Computed values

Al3 Ir2 Ni1 Y3 in P-62m, No. 189
functional: DFT-PBEsol
heat of formation: -0.8 eV per atom

Bi5 S3 Sb1 Te6 in Cm, No. 8
functional: HSE06+D3(BJ)
remark: doubtful: it includes the strain energy of another functional's geometry
heat of formation: -0.3 eV per atom

CaSc2In3 in P4/mmm
functional: DFT (r2SCAN)
heat of formation: -0.5 eV per atom

Ca3Pd4Bi2 in C2/m
functional: r2SCAN+SOC
heat of formation: -0.7 eV per atom

Ba3 Ca1 Co2 N2 Na2 in Fmmm, No. 69
functional: DFT (r2SCAN)
heat of formation: -0.1 eV per atom

Rh1 V7 in I4/mmm, No. 139
functional: DFT (r2SCAN)
heat of formation: -0.2 eV per atom

Cd1 Mg1 S6 Zn4 in Cm, No. 8
functional: MACE-MPA-0 (machine-learned potential)
heat of formation: -0.9 eV per atom

Sr3Al2O6 in I4/mmm
functional: DFT (r2SCAN)
heat of formation: -3.2 eV per atom
lab value: Sr3Al2O6 (Pa-3): formation enthalpy -3544.7 kJ/mol (298 K)

C1 Lu2 S3 Sc2 in Cmmm, No. 65
functional: DFT (r2SCAN)
heat of formation: -1.9 eV per atom

Cu1 La2 Mg4 Pt1 in Amm2, No. 38
functional: DFT (r2SCAN)
heat of formation: -0.5 eV per atom

S1 Sb1 Se1 Sn1 Y4 in P2/m, No. 10
functional: DFT (LDA)
heat of formation: -1.6 eV per atom

cadmium selenide in P4_2/mnm, No. 136
functional: vdW-DF-cx
heat of formation: -0.5 eV per atom
lab value: CdSe (α, P63mc): formation enthalpy -147.1 kJ/mol, or -0.7623 eV/atom (298.15 K, third-law evaluation, Knudsen effusion vapour pressure)

VCrIrSi in F-43m
functional: MS2
remark: doubtful: it includes the strain energy of another functional's geometry
heat of formation: -0.4 eV per atom

Sr2Pb4O4BrCl3 in P1
functional: r2SCAN+rVV10
heat of formation: -1.9 eV per atom

Sc4InGeC2 in P-6m2
functional: MACE-MPA-0 (machine-learned potential)
heat of formation: -0.6 eV per atom

Al2Ga2TeSeS2 in Cm
functional: rev-vdW-DF2
heat of formation: -0.7 eV per atom